DFT results

weberite-type La3TaO7 in Cmcm by PBEsol (remark: doubtful) => mean electron mass 1.58 m_e
LuInS3 in Cmc21 by r2SCAN+D3(BJ) => mean electron mass 0.42 m_e
Lu4Si3GeO14 in R-3m by MS-B86bl => mean electron mass 0.49 m_e
Bi2Sb4O8BrCl in I4/mmm, on the lattice of In2Sb4O8BrCl by HSE06 => mean electron mass 0.30 m_e
CuAg2VS3Se in Cm by vdW-DF3-opt2 (remark: doubtful) => mean electron mass 1.95 m_e
C10H18 in P21/c, at 2 GPa by r2SCAN+D3(BJ) (remark: doubtful) => mean electron mass 1.73 m_e
CdAlBr5 in Immm by r2SCAN => mean electron mass 0.17 m_e
PbMg7S6Se2 in P3m1 by r2SCAN => mean electron mass 1.31 m_e
In4AlP4Sb in Imm2, at p = 1 GPa by LDA (remark: doubtful: the gap is so narrow that the bands may be inverted) => mean electron mass 0.05 m_e
C18H10Se4 in P-1 by rVV10 => mean electron mass 0.64 m_e
Zn3S2Te in P63mc by PBEsol (remark: doubtful: the gap is so narrow that the bands may be inverted) => mean electron mass 0.12 m_e
RaAg2SiS4 in I222 by PBEsol => mean electron mass 0.25 m_e
C10H10O4S2 in P-1 by SCAN => mean electron mass 1.75 m_e
MgGeP2 in I-42d, +3% biaxial strain in the (001) plane, other dimensions held by PBEsol => mean electron mass 0.37 m_e
CaB2Se4 in Cccm, in the CaB2S4 lattice by HSE06 => mean electron mass 0.39 m_e
InNbP2O8 in C2/m by PBEsol => mean electron mass 1.20 m_e
monoclinic zinc tungstate, at p = 5 GPa by PBEsol => mean electron mass 1.39 m_e
Rb2LiRhF6 in Fm-3m by PBEsol => mean electron mass 2.64 m_e
layered lithium niobite by r2SCAN => mean electron mass 1.66 m_e
Ca2HfO4 in I4/mmm by PBEsol => mean electron mass 0.50 m_e
RhC6N6H3 in P-31m, biaxially strained by +2.4% in the (0001) plane, cell otherwise fixed by rVV10 (remark: doubtful) => mean electron mass 2.02 m_e
ordered Hf0.25Zr0.75O2 in C2/m by PBEsol (remark: doubtful) => mean electron mass 0.77 m_e
C6Br3F3 in C2/c by r2SCAN+D3(BJ) => mean electron mass 0.74 m_e
nitrogen in P63/mmc, (0001) plane strained biaxially by +2% by PBEsol+D3 => mean electron mass 1.88 m_e